At the r²SCAN+D3(BJ)-ATM level, Y2NBr3 (C2/m) shows a volume per atom of 25.8 Å³/atom.